Calculations on a Cl atom (in Cl3H2MoN; bonded to Mo; accepting 2 H bonds from O) of the adsorbed product of the step O-MoCl4* + NH3 → O-MoCl3(NH2)* + HCl (earlier: MoCl5 binds at O-H and loses Cl as HCl) on α-cristobalite SiO<sub>2</sub>(101) with 4.9 Q³ silanols/nm² (coverage 0.61 per nm²) with r2SCAN ΔSCF on r2SCAN+rVV10 geometries (remark: its lab check passed, but had no case like this; the product may have lower forms) yield a Cl 2p3/2 BE (vs. E<sub>vac</sub> of the adsorbate-free surface, one-point calibration to experiment) of 204.54 eV.
With r2SCAN ΔSCF on r2SCAN+rVV10 geometries, we obtain for a Cl atom (in Cl3Hf; bonded to Hf, and to Hf of the surface; accepting an H bond from O) of the adsorbed product of the step O-H* + HfCl4 → O-HfCl3* + HCl on hydroxylated m-HfO<sub>2</sub>(001) slab with 7.6 bridge-bonded OH per nm² of surface (coverage 0.95 per nm²) (remark: its lab check passed, but had no case like this; the product may have lower forms) a Cl 2p3/2 BE (vs. E<sub>vac</sub> of the adsorbate-free surface, one-point calibration to experiment) of 204.18 eV.